Q: What does r2SCAN meta-GGA give for GaCo2S3Cl (space group Cm)?
A: The formation energy is -0.66 eV per atom.